| Compound | Space group | Case | Theory | Remark | Result |
|---|---|---|---|---|---|
| HfCo6Ge4Si2 | P312, no. 149 | substitutional zinc on the germanium site (site 1 of 3), on 1 of 12 sublattice sites | HSE | doubtful: it includes the strain energy of another functional's geometry | energy of substitution 1.13 eV |
| Co2Ni3Cu | P4/mmm, no. 123 | - | GGA-PBEsol | - | density of states N(E) averaged over approximately EF ± 0.4 eV 1.049 states/eV per atom; electron spin polarization in an energy window around EF -61.17 %; highest spin moment of any atom 1.650 Bohr magnetons; magnetocrystalline anisotropy energy (MAE, easy axis positive) 0.017 meV per atom; magnetocrystalline anisotropy constant K (K > 0 for an easy axis) 0.262 MJ/m³; orbital moment m_orb of the most strongly magnetic element 0.075 Bohr magnetons |
| GaAl4P2As3 | R3m, no. 160 | - | HSE | - | calculated largest gap near EF 1.927 eV; calculated E_gap (HOMO-LUMO) 1.927 eV |
| RuPdAs | F-43m, no. 216 | - | OFR2 | - | density of states N(E) averaged over approximately EF ± 0.4 eV 0.506 states/eV per atom |
| NbW3S5Se3 | P3m1 | neutral S vacancy (site 2 of 5), 36-atom cell, from the pure elements | r2SCAN+D3(BJ) | - | E_f 3.85 eV |
| calcium wolframate (010) | P2/c, no. 13 | film thickness 17.3 Å | rev-vdW-DF2 | - | E_vac − E_VBM 7.16 eV |
| LaZnGa3 | I4mm, no. 107 | substitutional germanium on the gallium site (5-fold site), on 1 of 15 sublattice sites | HSE | - | density of states N(E) averaged over approximately EF ± 0.4 eV 0.228 states/eV per atom |
| LiSbS2 | R-3 | neutral Cu interstitial, 48-atom cell, from the pure elements | optB86b-vdW | doubtful: it includes the strain energy of another functional's geometry | E_f 0.23 eV |
| InMnI3 | - | film with its surfaces parallel to the (110) planes, around 8 Å in thickness, indices relative to the ordered structure's axes, outermost I exchanged for Cl | HSE12 | - | calculated bandgap 3.42 eV |
| PdIn | Pm-3m | Cr substituting for Pd, 1 in 16 | DFT-LDA | doubtful | total spin moment per cell 3.102 Bohr magnetons |
| BaSrGe3 | Cmcm | (100) surface, 9.7 Å film | HSE | - | calculated bandgap 0.00 eV |
| RhCo7 | Fm-3m, no. 225 | substitutional manganese on the rhodium site, on 1 of 4 sublattice sites | r²SCAN | - | energy of substitution -0.19 eV |
| Ga2SeS | Pmn2_1, no. 31 | freestanding sheet, 1L | G0W0+BSE | - | binding energy of the lowest zero-momentum exciton 0.656 eV |
| Ca4MgTe5 (11-20) | R-3m, no. 166 | film thickness 8.8 Å | HSEsol | - | E_vac − E_VBM 4.98 eV |
| MgIn2Po4 | I-4, no. 82 | substitutional cadmium on the magnesium site, on 1 of 5 sublattice sites | rVV10 | doubtful: it includes the strain energy of another functional's geometry | energy of substitution 0.63 eV |
| Mg5S4Se | I4/mmm | (100) surface, 3.7 Å film | SG4 | - | E_vac − E_VBM 4.94 eV |